compound; system; method; remark; result
F-terminated Si(110) (one F per surface Si atom); "etch step (*Si)SiF3 + F2(g) → *SiF + SiF4(g) (F2 breaking the last Si-Si back bond; once the site has reacted with 2 F2), cell area 1.25 nm²"; r2SCAN+rVV10; its k-points omit Γ, so the gap may be too wide; "vacuum-aligned HOMO level of the starting slab -7.05 eV; lowest unoccupied level of the slab relative to the vacuum level before reaction -5.03 eV"
F/α-cristobalite SiO2(101) at a coverage of 4.9 nm⁻²; "etch step (*O)SiF3 + ClF3(g) → *OClF2 + SiF4(g) (ClF3 breaking the last Si-O back bond; once the site has reacted with 2 HF), cell area 1.63 nm²"; r2SCAN+rVV10; other bonds change too; "vacuum-referenced energy of the slab's highest occupied state after reaction and desorption of any volatile product -9.02 eV; lowest unoccupied eigenvalue of the reacted slab, referenced to the vacuum level, with no gas-phase products present -5.21 eV; change in perpendicular dipole moment per cell from the starting surface to the end of the step (positive towards the vacuum, any evolved gas removed) -0.04 e Å"
(0001) face of β-Si3N4 bearing 6.0 NH2 and 6.0 NH per 100 Å²; reaction N-H* + SiH3(NEt2) → N-SiH3* + HNEt2 (first ligand exchange), cell area 1.50 nm²; r2SCAN+rVV10; -; "vacuum-referenced highest occupied level of the reacted slab once any volatile product has desorbed -4.54 eV; vacuum-aligned lowest empty level of the slab after reaction and purge of any gaseous product -0.64 eV; net change over the step in the simulation cell's out-of-plane dipole (positive outwards, initial surface to final surface, any gas-phase product removed) -0.24 e Å"
bare Si0.5Ge0.5(100), with buckled dimers (p(2×2)); etch step SOCl2(g) → Cl (on 1 Si) + SOCl (on 1 Ge) (SOCl2 breaking its S-Cl bond), 1.22 nm² cell; r2SCAN+rVV10; "its k-points omit Γ, so the gap may be too wide; one random arrangement of the alloy"; "vacuum-aligned HOMO level of the starting slab -5.29 eV; lowest unoccupied level of the slab relative to the vacuum level before reaction -4.72 eV"